Q: What does PBE0-D3(BJ)//ωB97X-D3(BJ) give for the gas-phase dissociation SiMe(OMe)2 → Si(OMe)2 + CH3 (remark: not checked against measurements)?
A: The bond dissociation energy at 0 K is 1.82 eV.

Task: estimate the B2GP-PLYP-D3(BJ)//ωB97X-D3(BJ) result for homolytic cleavage of the N–B bond in gaseous BN (parent molecule: boron mononitride) (remark: not checked against measurements).
Answer: bond dissociation energy at 0 K 4.48 eV

Task: estimate the ωB97M-V//ωB97X-D3(BJ) result for the gas-phase dissociation CF2=CFCH=CH2 → CH2CCFCF2 + H (parent molecule: 1,1,2-trifluoro-1,3-butadiene) (remark: not checked against measurements).
Answer: bond dissociation energy at 0 K 4.45 eV

Task: estimate the PBE0-D3(BJ)//ωB97X-D3(BJ) result for the gas-phase dissociation HMe-amd → Me-amd + H (parent molecule: N,N'-dimethylacetamidine) (remark: not checked against measurements).
Answer: bond dissociation energy at 0 K 3.88 eV

Task: estimate the PBE0-D3(BJ)//ωB97X-D3(BJ) result for the gas-phase dissociation GeMe3(tBu) → GeMe2(tBu) + CH3 (remark: not checked against measurements).
Answer: bond dissociation energy at 0 K 3.33 eV

Q: What does r²SCAN-D4//ωB97X-D3(BJ) give for the gas-phase dissociation NEt3 → CH3CH2N(CH2)CH2CH3 + CH3 (parent molecule: triethylamine) (remark: not checked against measurements)?
A: The bond dissociation energy at 0 K is 3.00 eV.

Task: estimate the PBE0-D3(BJ)//ωB97X-D3(BJ) result for the gas-phase dissociation YMe → Y + CH3 (remark: not checked against measurements; an atom's spin-orbit lowering may be too small).
Answer: bond dissociation energy at 0 K 2.76 eV

Q: What does r²SCAN-D4//ωB97X-D3(BJ) give for the RhF3 + F channel of gas-phase RhF4 dissociation (remark: not checked against measurements)?
A: The bond dissociation energy at 0 K is 3.33 eV.

Q: What does PBE0-D3(BJ)//ωB97X-D3(BJ) give for the gas-phase dissociation TiCp2Cl2 → TiCpCl2 + Cp (remark: not checked against measurements)?
A: The bond dissociation energy at 0 K is 2.24 eV.

Q: What does ωB97M-V//ωB97X-D3(BJ) give for the gas-phase dissociation CoCl(tmeda) → Co(tmeda) + Cl (tmeda: tetramethylethylenediamine) (remark: not checked against measurements; a ground state's spin is unsure)?
A: The bond dissociation energy at 0 K is 5.22 eV.

Q: What does CCSD(T)//ωB97X-D3(BJ) give for the gas-phase fragmentation of W(NH2) into atomic tungsten and NH2 (remark: not checked against measurements; includes a large, rough spin-orbit shift; a ground state's spin is unsure)?
A: The bond dissociation energy at 0 K is 3.81 eV.

Task: estimate the r²SCAN-D4//ωB97X-D3(BJ) result for the gas-phase dissociation MoO2Cl(OEt) → MoO2Cl + OEt (remark: not checked against measurements; a structure keeps a stray imaginary mode).
Answer: bond dissociation energy at 0 K 4.19 eV

Q: What does ωB97M-V//ωB97X-D3(BJ) give for the CF2 + F channel of gas-phase CF3 dissociation (remark: not checked against measurements)?
A: The bond dissociation energy at 0 K is 3.53 eV.

Task: estimate the r²SCAN-D4//ωB97X-D3(BJ) result for the SeH + Br channel of gas-phase SeHBr dissociation (remark: not checked against measurements).
Answer: bond dissociation energy at 0 K 2.15 eV

Task: estimate the PBE0-D3(BJ)//ωB97X-D3(BJ) result for the gas-phase dissociation IrCp(OH2) → IrCp + H2O (remark: not checked against measurements; a ground state's spin is unsure).
Answer: bond dissociation energy at 0 K 0.88 eV

Task: estimate the ωB97M-V//ωB97X-D3(BJ) result for the removal of OAc from gaseous Rh(OAc)2 to leave Rh(OAc) (remark: not checked against measurements).
Answer: bond dissociation energy at 0 K 4.05 eV

Q: What does PBE0-D3(BJ)//ωB97X-D3(BJ) give for the removal of CF from gaseous C3F3 to leave CF2C (parent molecule: trifluoropropargyl radical) (remark: not checked against measurements)?
A: The bond dissociation energy at 0 K is 5.76 eV.

Q: What does PBE0-D3(BJ)//ωB97X-D3(BJ) give for the AsOF + F channel of gas-phase AsOF2 dissociation (remark: not checked against measurements)?
A: The bond dissociation energy at 0 K is 2.53 eV.

Q: What does PBE0-D3(BJ)//ωB97X-D3(BJ) give for the ZrF + O channel of gas-phase ZrOF dissociation (remark: not checked against measurements; a ground state's spin is unsure)?
A: The bond dissociation energy at 0 K is 7.75 eV.

Task: estimate the PBE0-D3(BJ)//ωB97X-D3(BJ) result for homolytic cleavage of the W–S bond in gaseous WS (remark: not checked against measurements; includes a large, rough spin-orbit shift; a ground state's spin is unsure).
Answer: bond dissociation energy at 0 K 4.73 eV

Q: What does PBE0-D3(BJ)//ωB97X-D3(BJ) give for the SrF + F channel of gas-phase SrF2 dissociation (remark: not checked against measurements)?
A: The bond dissociation energy at 0 K is 5.72 eV.